{"compound": "monoclinic HfO₂", "system": "Sr-for-Hf substitution (Sr_Hf), spin magnetic moments of 0 and 1 μB in charge states 0 and -1, respectively, metastable in charge state -1", "method": "DD-r²SCAN", "remark": "one charge is never the lowest (negative U); the carrier changes its orbital on the way; one vibration describes it poorly; from an extrapolated curve; such barriers missed their lab check, and real ones can be far lower", "classical capture barrier from the configuration-coordinate curves (electron capture at charge 0) [eV]": 0.00, "Marcus capture barrier (electron capture at charge 0) [eV]": 0.08}
{"compound": "beta-Si₃N₄", "space_group": "No. 176", "system": "P-for-N substitution (P_N), nitrogen site having 3 silicon neighbours, mean distance 1.73 Å, excess of spin-up over spin-down worth 1 μB at charge +1 and 0 μB at charge 0, charge 0 relaxed to a metastable form", "method": "HSE06", "remark": "one charge is never the lowest (negative U); such barriers missed their lab check, and real ones can be far lower", "classical capture barrier from the configuration-coordinate curves (hole capture at charge 0) [eV]": 0.63, "Marcus capture barrier (hole capture at charge 0) [eV]": 0.48}
{"compound": "4H-SiC", "system": "Al-for-Si substitution (Al_Si), at the h site of Si, total magnetic moment 1 μ_B for q = 0 and 0 μ_B for q = -1", "method": "HSE06", "remark": "the carrier changes its orbital on the way; from an extrapolated curve; such barriers missed their lab check, and real ones can be far lower", "classical capture barrier from the configuration-coordinate curves (hole capture at charge -1) [eV]": 0.00}
{"compound": "low quartz (SiO₂)", "system": "Cu interstitial (Cuᵢ), spin magnetic moments of 1 and 0 μB in charge states +2 and +1, respectively, metastable in charge state +1", "method": "HSE06", "remark": "such barriers missed their lab check, and real ones can be far lower", "classical capture barrier from the configuration-coordinate curves (hole capture at charge +1) [eV]": 0.01, "Marcus capture barrier (hole capture at charge +1) [eV]": 0.01}
{"compound": "diamond cubic Si", "space_group": "No. 227", "system": "B interstitial (Bᵢ), total magnetization (μB): 1 for q = 0, 0 for q = -1", "method": "HSE06", "remark": "one charge is never the lowest (negative U); from an extrapolated curve; such barriers missed their lab check, and real ones can be far lower", "classical capture barrier from the configuration-coordinate curves (electron capture at charge 0) [eV]": 0.01, "classical capture barrier from the configuration-coordinate curves (hole capture at charge -1) [eV]": 0.38}